Task: estimate the r2SCAN+rVV10 result for ZnZrTe3 (C2/m).
Answer: volume 30.6 Å^3/atom